Within DFT-PBEsol, Hg replacing Cu in stannite-type Cu2CdGeTe4 (1 out of 8) is found to have an energy of substitution of 0.33 eV.
Si replacing N (6-fold site) in wurtsalt ZnZrN2 (1 out of 18) was studied in MS-B86bl (remark: doubtful: it includes the strain energy of another functional's geometry), where its energy of substitution equals 3.69 eV.
Br replacing C in rocksalt hafnium monocarbide [Fm-3m] (1 out of 16) was studied in DFT-PBEsol, where its energy of substitution equals 2.43 eV.
Within DFT-r2SCAN, Pt substituting for Pd in PdAu3Ag5Sn3 [P3m1] (1 in 4) is found to have an energy of substitution of 0.15 eV.
Within r2SCAN+SOC, Bi substituting for Ge (next to 4 Si) in SnSiGe2 [P-4m2] (1 in 16) is found to have an energy of substitution of 1.31 eV.
Hf replacing Zr in ZrMoAl6 [P4/mmm] (1 out of 4) was studied in r2SCAN-L, where its energy of substitution equals 0.32 eV.
Te substituting for As (site 7 of 7) in In5Ga2As7 [P1] (1 in 14) was studied in DFT-r2SCAN (remark: doubtful), where its energy of substitution equals 0.58 eV.
Within DFT-HSE06, Cd replacing Ga in CaMg5Ga2 [Immm] (1 out of 6) is found to have an energy of substitution of 0.33 eV.